Computed values

Within r2SCAN+SOC, monoclinic Al7GaP4As4 in Cm, monoclinic (remark: doubtful: it includes the strain energy of another functional's geometry) is found to have an E_f of -0.7 eV atom⁻¹. Within PBEsol, the (100) surface plane of orthorhombic Sn4AuRb3 in Pmmn, orthorhombic (d_slab = 7.1 Å) is found to have a surface energy γ of 0.2 J m-2. Within vdW-DF2, the (10-10) surface plane of hexagonal Sn2In3NiY3 in P-62m, hexagonal (d_slab = 6.5 Å) (remark: doubtful: it includes the strain energy of another functional's geometry) is found to have a surface energy γ of 0.5 J m-2. Within LDA, a neutral In vacancy (site 8 of 8) in In8P3As4Sb in R3m (48-atom cell) (remark: doubtful: the moment doesn't fit the electron count, so bands are partly filled on this k-mesh) is found to have a calculated highest occupied to lowest unoccupied eigenvalue gap of 0.000 eV. C substituting for B in YbB2 in P6/mmm (1 in 36) was studied in r2SCAN (remark: doubtful), where its electronic density of states near the Fermi level (within about 0.4 eV) equals 3.023 states/eV per atom. The (11-20) surface plane of rhombohedral Zr3Mg in R-3m, rhombohedral (d_slab = 12.7 Å) was studied in r2SCAN, where its electronic density of states near the Fermi level (within about 0.2 eV) equals 1.106 states/eV per atom. An antimony dopant on a tellurium site (Sb_Te) in hexagonal Na3TeH in P63/mmc, hexagonal (1 of 6 replaced) was studied in RS-DDH (remark: doubtful: the run may have ended in a false, metastable or unconverged electronic or spin state), where its calculated max. energy gap near E_F equals 2.407 eV and its calculated highest occupied to lowest unoccupied eigenvalue gap equals 0.000 eV. Within vdW-DF-cx, tetragonal Al2AgCuTe4 in I-4, tetragonal is found to have a V/N of 29 Å³ per atom. The (110) surface of MgTiZn2 in Fm-3m (8.9 Å film) was studied in r2SCAN+D3(BJ), where its surface energy γ equals 1.7 J m-2. Within optB88-vdW, the (010) surface plane of monoclinic LiSeAsS in Cm, monoclinic (d_slab = 5.3 Å) is found to have an electron affinity of 4.0 eV. Within PBEsol, Sb substituting for Mg in wurtzite MgSe in P63mc (1 in 24) is found to have a calculated highest occupied to lowest unoccupied eigenvalue gap of 0.415 eV. The (101) surface plane of tetragonal IrRu2Si3 in P4/mmm, tetragonal (d_slab = 8.4 Å) was studied in HSEsol, where its calculated energy band gap equals 0.0 eV.